Computed values

- KCaBr3 (Pnma): HSE06 electronic permittivity 2.83, refractive index 1.68, birefringence 0.009, reflectance below the gap 0.065, electronic polarisability 14.7 Å³ per formula unit